DFT results

SrNiSi3 in Fmm2 | HSE06 | mean density of states in a window of roughly ±0.4 eV centred on E_F 0.249 states/eV per atom